Simulation summary

SnAuAg₂ (space group #63) was studied in AM05 (remark: doubtful: it includes the strain energy of another functional's geometry), where its formation energy referenced to the Cmcm phases of Au₃Sn and Ag₃Sn equals -21.12 meV atom⁻¹.